RPBE ΔSCF on r2SCAN+rVV10 geometries predicts that a C atom (in C2H6Si; bonded to 3 H and Si; one of 2 alike) of reacted SiHMe3 (split into C2H6Si (on Ru), H (on Ru) and CH3 (on Ru)) on clean RuAl(110) slab (θ = 1.00 nm⁻²) (remark: its lab check passed, but had no case like this; other products may be lower) has an EB(C 1s) (EF = 0, calibrated to one experimental line) of 283.57 eV.
HSE06 ΔSCF on r2SCAN+rVV10 geometries predicts that a C atom (bonded to 2 F, and to O and Ga of the surface) of intact adsorbed CF2 on bare amorphous InGaZnO4 (coverage 0.86 per nm²) (remark: its lab check passed, but had no case like this; one small patch, and a learned potential made the glass; at best metastable, as a reacted form is lower; a bond of the surface opens) has a C 1s binding energy (referenced to the vacuum level of the adsorbate-free surface, calibrated to one measured line) of 295.15 eV.
HSE06 ΔSCF on r2SCAN+rVV10 geometries gives a C atom (bonded to H and 2 C; the highest in binding energy of 3 such; one of 3 alike) of gaseous triphenylbismuth (BiPh3) (free molecule) (remark: its lab check passed, but lacked some of these elements) a C 1s core ionization energy (vacuum-level reference, calibrated using one measured peak) of 289.95 eV and a carbon 1s core-electron binding energy shift (ΔCEBE) from C bonded to 4 H in gaseous CH4 of -0.89 eV.
PBEsol ΔSCF on r2SCAN+rVV10 geometries predicts that a C atom (in C6H15HfO3; bonded to 2 H, O and C; one of 3 alike) of the adsorbed product of the step O-H* + Hf(OEt)4 → O-Hf(OEt)3* + EtOH on hydroxylated α-cristobalite SiO2(101) (single silanols, 4.9 OH/nm²) (θ = 0.61 nm⁻²) (remark: its lab check passed, but had no case like this; the product may have lower forms) has a C 1s binding energy (referenced to the vacuum level of the adsorbate-free surface, calibrated to one measured line) of 291.72 eV.
r2SCAN ΔSCF on r2SCAN+rVV10 geometries gives a C atom (bonded to 2 H and 2 C; 0.3 Å above the adsorbate-free surface's top heavy atom) of intact adsorbed BuSH on amorphous HfO2 surface at a coverage of 6.7 OH per nm² (θ = 0.84 nm⁻²) (remark: its lab check passed, but had no case like this; one small patch, and a learned potential made the glass) a C 1s binding energy (referenced to the vacuum level of the adsorbate-free surface, calibrated to one measured line) of 289.74 eV.
HSE06 ΔSCF on r2SCAN+rVV10 geometries gives a C atom (in C4H8O; bonded to 2 H and 2 C; one of 2 alike) of reacted butanal (turned into C4H10NO (with NH2 from the slab, on Si)) on β-Si3N4(0001) (6.0 NH2/nm², 6.0 NH/nm²) (θ = 0.67 nm⁻²) (remark: its lab check passed, but had no case like this; other products may be lower) a C 1s binding energy (referenced to the vacuum level of the adsorbate-free surface, calibrated to one measured line) of 289.31 eV.
r2SCAN ΔSCF on r2SCAN+rVV10 geometries gives a C atom (in C12H10Mo; bonded to H, 2 C and Mo, and to Ru of the surface) of reacted Mo(C6H6)2 (split into C12H10Mo (on Ru) and 2 × H (on Ru)) on bare Ru(0001) (coverage 0.99 per nm²) (remark: its lab check passed, but had no case like this; other products may be lower) an EB(C 1s) (EF = 0, calibrated to one experimental line) of 284.12 eV.
PBEsol ΔSCF on r2SCAN+rVV10 geometries gives a C atom (in C3H9Si; bonded to 3 H and Si) of reacted SiHMe3 (split into C3H9Si (on W) and H (on W)) on pristine tungsten (110) substrate (θ = 0.88 nm⁻²) (remark: its lab check passed, but had no case like this; other products may be lower) an EB(C 1s) (EF = 0, calibrated to one experimental line) of 283.82 eV.